DFT results

Crystal & Symmetry & Method & Result \\
\hline
La$_6$RhIr$_2$Pd & R3 & r2SCAN & mean Bader basin volume (La) 28.2 Å³; mean Bader basin volume (Rh) 31.9 Å³; mean Bader basin volume (Ir) 34.7 Å³; mean Bader basin volume (Pd) 32.6 Å³ \\
Sc$_4$HfAl$_5$ & P4/mmm & r2SCAN & mean Bader basin volume (Sc) 12.8 Å³; mean Bader basin volume (Hf) 18.1 Å³; mean Bader basin volume (Al) 24.5 Å³ \\
C13H17NO & P21 & r²SCAN+rVV10 & mean Bader basin volume (C) 9.1 Å³; mean Bader basin volume (H) 6.5 Å³; mean Bader basin volume (O) 18.5 Å³; mean Bader basin volume (N) 13.4 Å³ \\
C$_8$H$_8$Cl$_2$CuNO$_2$ & P$\bar{1}$ & r²SCAN+rVV10 & mean Bader basin volume (N) 12.9 Å³; mean Bader basin volume (H) 4.7 Å³; mean Bader basin volume (Cu) 12.3 Å³; mean Bader basin volume (C) 9.3 Å³; mean Bader basin volume (O) 16.9 Å³; mean Bader basin volume (Cl) 31.1 Å³ \\
Rb$_2$Li$_2$P$_2$S$_6$ & C2/m & r²SCAN+rVV10 & mean Bader basin volume (Rb) 28.6 Å³; mean Bader basin volume (Li) 3.9 Å³; mean Bader basin volume (P) 11.2 Å³; mean Bader basin volume (S) 35.2 Å³ \\
SrMoF$_5$ & C2/c & r²SCAN+U & mean Bader basin volume (Sr) 17.5 Å³; mean Bader basin volume (Mo) 12.9 Å³; mean Bader basin volume (F) 15.5 Å³ \\
Ba$_2$GaSnN & P2$_1$/m & r²SCAN+rVV10 & mean Bader basin volume (Ba) 29.1 Å³; mean Bader basin volume (Ga) 21.6 Å³; mean Bader basin volume (Sn) 45.6 Å³; mean Bader basin volume (N) 19.7 Å³ \\
Ca$_2$RhF$_8$ & C2/m & r2SCAN & mean Bader basin volume (Ca) 11.4 Å³; mean Bader basin volume (Rh) 10.4 Å³; mean Bader basin volume (F) 14.3 Å³ \\